r2SCAN predicts that tetragonal Au<sub>2</sub>Li<sub>2</sub>Na (P4/mbm, tetragonal) has a calculated density of 8.16 g/cm3, an E<sub>coh</sub> of 2.64 eV atom⁻¹ and a DOS at the Fermi level of 0.264 per eV per atom.
r2SCAN gives orthorhombic IrTeSe (Pnma, orthorhombic) a calculated density of 10.12 g/cm3, an E<sub>coh</sub> of 4.34 eV atom⁻¹ and a DOS at the Fermi level of 0.243 per eV per atom.
r2SCAN predicts that Cs2KPd2 (R-3) has a calculated density of 4.30 g/cm3 and an E<sub>coh</sub> of 1.95 eV atom⁻¹.
r2SCAN gives BaZnOSe (P63mc) a calculated density of 5.37 g/cm3, a decomposition energy ΔE<sub>d</sub> (compound minus competing phases) of 38 meV atom⁻¹ and an E<sub>coh</sub> of 4.19 eV atom⁻¹.